Q: What does BEEF-vdW give for Al2YLa (space group Fm-3m, no. 225)?
A: The near-Fermi-level density of states (DOS, window half-width ≈ 0.4 eV) is 0.480 states/eV per atom.

Task: estimate the r2SCAN+rVV10 result for Co substituting for Cu (site 1 of 2) in Ba2YCu4O8 (space group Cmmm) (25% Co).
Answer: near-Fermi-level density of states (DOS, window half-width ≈ 0.4 eV) 0.255 states/eV per atom and spin polarisation in the vicinity of the Fermi level -22.26 %

Q: What does r2SCAN+rVV10 give for a neutral Ba vacancy (VBa) (6-fold site) in Cr2SrBa2O8 (space group R3m, no. 160) (26-atom host supercell)?
A: The near-Fermi-level density of states (DOS, window half-width ≈ 0.4 eV) is 0.263 states/eV per atom, the spin polarisation in the vicinity of the Fermi level is 82.64 %, the total magnetic moment per cell is 2 μ_B and the maximum local spin moment is 0.853 μ_B.

Q: What does DFT (PBEsol) give for a neutral Ge vacancy (VGe) (6-fold site) in NbTiGe (space group P-62m, no. 189) (27-atom host supercell)?
A: The near-Fermi-level density of states (DOS, window half-width ≈ 0.4 eV) is 0.596 states/eV per atom.